r²SCAN run on Y3CF3 in R-3, no. 148 finished: mean Bader basin volume (Y) = 15.6 Å³, mean Bader basin volume (C) = 21.7 Å³, mean Bader basin volume (F) = 13.0 Å³
r2SCAN+rVV10 run on C11H23FeN2SSi2 in P-1, no. 2 finished: mean Bader basin volume (N) = 15.9 Å³, mean Bader basin volume (H) = 6.8 Å³, mean Bader basin volume (Fe) = 11.3 Å³, mean Bader basin volume (Si) = 4.2 Å³, mean Bader basin volume (C) = 12.6 Å³, mean Bader basin volume (S) = 32.3 Å³
r²SCAN run on Ca3PdAs2 in Pnma, no. 62 finished: mean Bader basin volume (Ca) = 14.9 Å³, mean Bader basin volume (Pd) = 25.2 Å³, mean Bader basin volume (As) = 37.4 Å³
r²SCAN run on LaPt3Ge in Cmcm, no. 63 finished: mean Bader basin volume (La) = 20.1 Å³, mean Bader basin volume (Pt) = 21.1 Å³, mean Bader basin volume (Ge) = 13.5 Å³
r2SCAN+rVV10 run on Ba4Te3 in R-3m, no. 166 finished: mean Bader basin volume (Ba) = 38.1 Å³, mean Bader basin volume (Te) = 56.5 Å³
r2SCAN+rVV10 run on PaSe5 in Cmcm finished: mean Bader basin volume (Pa) = 19.7 Å³, mean Bader basin volume (Se) = 30.8 Å³
r²SCAN run on RbInAs2O7 in P-1, no. 2 finished: mean Bader basin volume (Rb) = 26.4 Å³, mean Bader basin volume (In) = 11.6 Å³, mean Bader basin volume (As) = 7.9 Å³, mean Bader basin volume (O) = 16.6 Å³
r²SCAN run on ScPd2AgAl2 in P-3m1 finished: mean Bader basin volume (Sc) = 11.0 Å³, mean Bader basin volume (Pd) = 25.1 Å³, mean Bader basin volume (Ag) = 18.5 Å³, mean Bader basin volume (Al) = 9.2 Å³